Calculated properties

3C-SiC (F-43m), Co dopant on a Si site, 3C polytype, charge 0, spin 1/2, about Cs symmetry, nucleus: Si with 4 C at 1.88 to 1.90 Å, 3.08 Å from the atom with the most spin, mean of 2 alike, the lower in isotropic coupling's size of 2 such; DD-PBE0 on HSE06 geometries; net unpaired spin inside the atomic Voronoi polyhedron: 0.001 electrons
hexagonal La2O3 (P-3m1), Al on La's site next to F on O's site, charge 0, spin 1/2, on the O site with 6 La at a mean 2.73 Å, about C1 symmetry, nucleus: La with 7 O at 2.41 to 2.97 Å, 3.76 Å from the atom with the most spin; HSE06 hybrid DFT (remark: the cell is far too small for this state); net unpaired spin inside the atomic Voronoi polyhedron: 0.112 electrons; l = 0 projected spin population in the atom's PAW sphere: 0.001 electrons; p contribution to the site's PAW-sphere spin magnetisation: 0.005 electrons; d-projected spin magnetization within the atom's PAW sphere: 0.042 electrons; f-projected spin magnetization within the atom's PAW sphere: 0.010 electrons